First-principles data

r2SCAN+rVV10 run on clean (0001) surface of ruthenium, reaction RuCp2 → C10H9Ru* + H* (by C-H scission; RuCp2 = bis(cyclopentadienyl)ruthenium) at a full inhibitor layer of bis(dimethylamino)dimethylsilane (bound by SiMe2(NMe2)2 → SiC6H17N2* + ½ H2; 1.9 per nm²), less one molecule per cell,, 1.57 nm² supercell finished: q_Bader of the reacting Ru atom at the transition state = 0.14 e, q_Bader of the reacting C atom at the transition state = -0.28 e, q_Bader of the reacting H atom at the transition state = -0.06 e